DFT results

Fe2GaSi (Pm-3m) | DFT-r2SCAN | Fe 3d PDOS at E_F (states/eV/Fe atom): 1.24 | Ga 4s PDOS at E_F (states/eV/Ga atom): 0.003 | Ga 4p PDOS at E_F (states/eV/Ga atom): 0.095 | Si 3p PDOS at E_F (states/eV/Si atom): 0.075
ScHfZrAl intermetallic (Pmmm) | DFT-r2SCAN | Sc 3d PDOS at E_F (states/eV/Sc atom): 0.83 | Hf 5d PDOS at E_F (states/eV/Hf atom): 1.05 | Zr 4d PDOS at E_F (states/eV/Zr atom): 1.15 | Al 3p PDOS at E_F (states/eV/Al atom): 0.13
Cu₃SbS₂ (C2/m) | DFT-r2SCAN | Cu 3d PDOS at E_F (states/eV/Cu atom): 0.35 | Sb 5s PDOS at E_F (states/eV/Sb atom): 0.026 | Sb 5p PDOS at E_F (states/eV/Sb atom): 0.70 | S 3p PDOS at E_F (states/eV/S atom): 0.55
MgTiIr₄Zn₂ intermetallic (P4/mmm) | DFT-r2SCAN | Ti 3d PDOS at E_F (states/eV/Ti atom): 0.36 | Ir 5d PDOS at E_F (states/eV/Ir atom): 0.37 | Zn 3d PDOS at E_F (states/eV/Zn atom): 0.018
lanthanum rhodium iridium germanide La₂RhIrGe₂ (Pmc2₁) | DFT-r2SCAN | La 5d PDOS at E_F (states/eV/La atom): 0.42 | La 4f PDOS at E_F (states/eV/La atom): 0.075 | Rh 4d PDOS at E_F (states/eV/Rh atom): 0.43 | Ir 5d PDOS at E_F (states/eV/Ir atom): 0.43 | Ge 4s PDOS at E_F (states/eV/Ge atom): 0.029 | Ge 4p PDOS at E_F (states/eV/Ge atom): 0.44
Sr₃Zn₉Al₂ intermetallic (Immm) | DFT-r2SCAN | Sr 4d PDOS at E_F (states/eV/Sr atom): 0.69 | Zn 3d PDOS at E_F (states/eV/Zn atom): 0.007 | Al 3p PDOS at E_F (states/eV/Al atom): 0.37
Co₂Ba₂Ge₂N (P1̄) | DFT-r2SCAN | Ba 5d PDOS at E_F (states/eV/Ba atom): 0.27 | Co 3d PDOS at E_F (states/eV/Co atom): 0.60 | Ge 4s PDOS at E_F (states/eV/Ge atom): 0.012 | Ge 4p PDOS at E_F (states/eV/Ge atom): 0.27 | N 2p PDOS at E_F (states/eV/N atom): 0.12
ordered Cu₃Sn₀.₅Si₀.₅ (Pmm2) | DFT-r2SCAN | Cu 3d PDOS at E_F (states/eV/Cu atom): 0.086 | Sn 5s PDOS at E_F (states/eV/Sn atom): 0.054 | Sn 5p PDOS at E_F (states/eV/Sn atom): 0.41 | Si 3p PDOS at E_F (states/eV/Si atom): 0.39
MoPt₅ intermetallic (Cmmm) | DFT-r2SCAN | Mo 4d PDOS at E_F (states/eV/Mo atom): 1.49 | Pt 5d PDOS at E_F (states/eV/Pt atom): 0.77
Pt₂CuSn intermetallic (P4/mmm) | DFT-r2SCAN | Pt 5d PDOS at E_F (states/eV/Pt atom): 0.21 | Cu 3d PDOS at E_F (states/eV/Cu atom): 0.15 | Sn 5s PDOS at E_F (states/eV/Sn atom): 0.048 | Sn 5p PDOS at E_F (states/eV/Sn atom): 0.36
Pd2SnGe (P21/c) | DFT-r2SCAN | Pd 4d PDOS at E_F (states/eV/Pd atom): 0.19 | Sn 5s PDOS at E_F (states/eV/Sn atom): 0.092 | Sn 5p PDOS at E_F (states/eV/Sn atom): 0.27 | Ge 4s PDOS at E_F (states/eV/Ge atom): 0.089 | Ge 4p PDOS at E_F (states/eV/Ge atom): 0.30
TaMnNi intermetallic (Imma) | DFT-r2SCAN | Ta 5d PDOS at E_F (states/eV/Ta atom): 1.29 | Mn 3d PDOS at E_F (states/eV/Mn atom): 0.67 | Ni 3d PDOS at E_F (states/eV/Ni atom): 0.84
SrCaPtAg intermetallic (F4̄3m) | DFT-r2SCAN | Sr 4d PDOS at E_F (states/eV/Sr atom): 0.84 | Ca 3d PDOS at E_F (states/eV/Ca atom): 0.52 | Pt 5d PDOS at E_F (states/eV/Pt atom): 0.13 | Ag 4d PDOS at E_F (states/eV/Ag atom): 0.021
Hf₃Fe₈Ga intermetallic (R3m) | DFT-r2SCAN | Hf 5d PDOS at E_F (states/eV/Hf atom): 0.40 | Fe 3d PDOS at E_F (states/eV/Fe atom): 0.45 | Ga 4s PDOS at E_F (states/eV/Ga atom): 0.035 | Ga 4p PDOS at E_F (states/eV/Ga atom): 0.28
RuPt2 (I4/mmm) | DFT-r2SCAN | Ru 4d PDOS at E_F (states/eV/Ru atom): 1.79 | Pt 5d PDOS at E_F (states/eV/Pt atom): 0.90
SrZn₄Ga₂ intermetallic (Cmmm) | DFT-r2SCAN | Sr 4d PDOS at E_F (states/eV/Sr atom): 0.38 | Zn 3d PDOS at E_F (states/eV/Zn atom): 0.009 | Ga 4s PDOS at E_F (states/eV/Ga atom): 0.048 | Ga 4p PDOS at E_F (states/eV/Ga atom): 0.38